compound & space group & theory & real relative permittivity (n² − k²) at 633 nm & imaginary part of the dielectric constant at a wavelength of 633 nm \\
\hline
Sc5Pd2Pt5 & C2/m & DFT (r2SCAN) & -6.0 & 14 \\
Sc2Rh12Si7 & P-3 & DFT (r2SCAN) & -2.0 & 25 \\